First-principles data

| Compound | Case | Method | Quadrupole coupling eQVzz/h of ²⁷Al [MHz] | Net spin on the atom (in its Voronoi cell) [electrons] |
|---|---|---|---|---|
| w-aluminum nitride | Zr-Y pair (Zr_Al–Y_Al), charge 0, spin 1/2, about Cs symmetry, nucleus: Al with 4 N at 1.84 to 1.90 Å, 5.59 Å from the atom with the most spin, mean of 2 alike | DD-PBE0 on HSE06 geometries | 3.36 | 0.001 |
| sapphire (alumina) | substitutional Tc impurity at the Al site (Tc_Al), charge +1, spin 3/2, about C3 symmetry, nucleus: Al with 6 O at 1.85 to 1.97 Å, 3.3 Å from the atom with the most spin, mean of 3 alike | PBEsol on HSE06 geometries | 1.45 | 0.006 |